Calculated properties

Hf0.5Zr0.5O2:Ca (Pca2₁, 6.25% cation-site substitution, 3.12% of O sites vacant for charge balance), stress-free, one quasi-random Hf15Zr15Ca2O62 cell, uniform polarization reversal with the polar and spacer layers swapping roles by LDA (remark: not checked against measurements) -> activation barrier for ferroelectric switching 52.0 meV per formula unit, ΔE between final and initial polarization states, E_final − E_initial, with dopants kept on their original sites 47.3 meV per formula unit, spontaneous polarisation along c, taken as half the switched charge 46.7 μC/cm2
wurtzite AlN with Gd on 8.33% of the cation sites, (0001) film at -1% biaxial strain, one quasi-random Al44Gd4N48 cell, lowest unconstrained path found for polarization reversal in 48 formula units by r2SCAN+rVV10 (remark: not checked against measurements) -> activation barrier for ferroelectric switching 72.0 meV per formula unit
polar orthorhombic (Pca21) Hf0.5Zr0.5O2 with Pb on 9.38% of the cation sites and compensating vacancies on 4.69% of the O sites, stress-free, one quasi-random Zr15Hf14Pb3O61 cell, lowest unconstrained path found for polarization reversal in 32 formula units by r2SCAN (remark: not checked against measurements) -> activation barrier for ferroelectric switching 46.2 meV per formula unit
polar Pca2₁ phase of HfO2 with 6.25 cat.% Y and 6.25 cat.% Nb, stress-free, one quasi-random Hf28Y2Nb2O64 cell, uniform polarization reversal with oxygen crossing the cation planes, through Pbcm by PBEsol (remark: not checked against measurements) -> activation barrier for ferroelectric switching 157.8 meV per formula unit, ΔE between final and initial polarization states, E_final − E_initial, with dopants kept on their original sites 1.0 meV per formula unit, spontaneous polarisation along c, taken as half the switched charge 67.5 μC/cm2
Ce-doped polar orthorhombic Hf0.5Zr0.5O2 (Pca2₁) with Ce on 6.25% of cation sites, (001) film at +2% biaxial strain, one quasi-random Hf15Zr15Ce2O64 cell, uniform polarization reversal with oxygen crossing the cation planes, through Pbcm by PBEsol (remark: not checked against measurements) -> activation barrier for ferroelectric switching 154.7 meV per formula unit, ΔE between final and initial polarization states, E_final − E_initial, with dopants kept on their original sites 0.1 meV per formula unit, spontaneous polarisation along c, taken as half the switched charge 71.4 μC/cm2
Ga-doped wurtzite AlN with Ga on 8.33% of cation sites, stress-free, one quasi-random Al44Ga4N48 cell, lowest unconstrained path found for polarization reversal in 48 formula units by HSE06 on r2SCAN+rVV10 geometries (remark: not checked against measurements) -> activation barrier for ferroelectric switching 90.8 meV per formula unit
ZrO2:Sr (Pca2₁, 3.12% cation-site substitution, 1.56% of O sites vacant for charge balance), (001) film at -2% biaxial strain, one quasi-random Zr31SrO63 cell, uniform polarization reversal with the polar and spacer layers swapping roles by r2SCAN+rVV10 (remark: not checked against measurements) -> activation barrier for ferroelectric switching 52.7 meV per formula unit, ΔE between final and initial polarization states, E_final − E_initial, with dopants kept on their original sites 28.2 meV per formula unit, spontaneous polarisation along c, taken as half the switched charge 55.2 μC/cm2
HfO2:Sr (Pca2₁, 3.12% cation-site substitution, 1.56% of O sites vacant for charge balance), (001) film at +1% biaxial strain, one quasi-random Hf31SrO63 cell, uniform polarization reversal with the polar and spacer layers swapping roles by LDA (remark: not checked against measurements) -> activation barrier for ferroelectric switching 41.4 meV per formula unit, ΔE between final and initial polarization states, E_final − E_initial, with dopants kept on their original sites 19.7 meV per formula unit, spontaneous polarisation along c, taken as half the switched charge 49.7 μC/cm2
wurtzite AlN with Mg on 4.17% of the cation sites and O on 4.17% of the anion sites, stress-free, one quasi-random Al46Mg2N46O2 cell, lowest unconstrained path found for polarization reversal in 48 formula units by LDA (remark: not checked against measurements) -> activation barrier for ferroelectric switching 86.8 meV per formula unit
Ti-doped polar orthorhombic Hf0.5Zr0.5O2 (Pca2₁) with Ti on 6.25% of cation sites, (001) film at 0% biaxial strain, one quasi-random Hf15Zr15Ti2O64 cell, uniform polarization reversal through the tetragonal structure by LDA (remark: not checked against measurements) -> activation barrier for ferroelectric switching 60.4 meV per formula unit, ΔE between final and initial polarization states, E_final − E_initial, with dopants kept on their original sites 2.2 meV per formula unit, spontaneous polarisation along c, taken as half the switched charge 57.3 μC/cm2
Hf0.5Zr0.5O2:Al (Pca2₁, 6.25% cation-site substitution, 1.56% of O sites vacant for charge balance), (001) film at -2% biaxial strain, one quasi-random Hf15Zr15Al2O63 cell, uniform polarization reversal through the tetragonal structure by PBEsol (remark: not checked against measurements) -> activation barrier for ferroelectric switching 55.6 meV per formula unit, ΔE between final and initial polarization states, E_final − E_initial, with dopants kept on their original sites 39.2 meV per formula unit, spontaneous polarisation along c, taken as half the switched charge 52.1 μC/cm2
ZrO2 in the polar orthorhombic Pca2_1 structure with Gd replacing 6.25% and Si replacing 3.12% of the cations, charge-balanced by vacancies on 1.56% of the O sites, stress-free, one quasi-random Zr29Gd2SiO63 cell, uniform polarization reversal with oxygen crossing the cation planes, through Pbcm by r2SCAN (remark: not checked against measurements) -> activation barrier for ferroelectric switching 134.5 meV per formula unit, ΔE between final and initial polarization states, E_final − E_initial, with dopants kept on their original sites 10.7 meV per formula unit, spontaneous polarisation along c, taken as half the switched charge 72.4 μC/cm2